{"compound": "alpha-quartz GeO₂", "space_group": "P3₁21", "system": "Al-H pair (Al_{Ge}–Hᵢ), charge +1, spin 1/2, about C1 symmetry, nucleus: Ge with 4 O at 1.73 to 1.75 Å, 4.02 Å from the atom with the most spin", "method": "PBEsol on HSE06 geometries", "remark": "HSE06, which gave the structure, may spread the hole too far; the isotropic part lacks core polarization", "a_iso(⁷³Ge) [MHz]": 5.17, "⁷³Ge anisotropic hf coupling A_aniso (A∥ = A_iso + 2A_aniso) [MHz]": -0.11}